[DFT-PBEsol] copper beryllium fluoride (Cu₂BeF₆) in Pnma: V/N = 11.7 A^3/atom
[r2SCAN+rVV10] zirconium tin carbide (Zr₅Sn₂C₃) in R3̄m: V/N = 16.9 A^3/atom
[DFT-PBEsol] cesium gallium iodide (CsGaI₄) in I4̄: V/N = 43.5 A^3/atom
[r2SCAN+rVV10] VO₂F in Cc: V/N = 11.6 A^3/atom
[r2SCAN+rVV10] KCu2NbS4 in Ama2: V/N = 22.8 A^3/atom
[DFT-r2SCAN] BaCaSn in Pnma: V/N = 38.1 A^3/atom
[DFT-r2SCAN] Ba8CdGe3 in Pm: V/N = 40.6 A^3/atom
[DFT-r2SCAN] CaPb4(PO4)3(OH) in P63: V/N = 13.9 A^3/atom